First-principles data

| crystal | symmetry | method | result |
|---|---|---|---|
| C<sub>13</sub>H<sub>12</sub>N<sub>4</sub>O<sub>2</sub> | #11 | r2SCAN+rVV10 shifted to the HSE06 gap | refractive index at 589 nm (along b) 1.54; refractive index at 589 nm (at 30° from a) 1.97; refractive index at 589 nm (at 35° from c) 2.50 |
| AuCl<sub>2</sub>Rb | #194 | r2SCAN+rVV10 shifted to the HSE06 gap | refractive index at 589 nm (across c) 1.54; refractive index at 589 nm (along c) 1.71 |